Simulation summary

YSc4Ag5 (#123)
functional: r²SCAN
interband contribution to ε2 at 0.5 eV: 81
interband contribution to ε2 at 0.75 eV: 29
interband contribution to ε2 at 1 eV: 11
interband contribution to ε2 at 1.25 eV: 7.9
interband contribution to ε2 at 1.5 eV: 7.7
interband contribution to ε2 at 2 eV: 6.6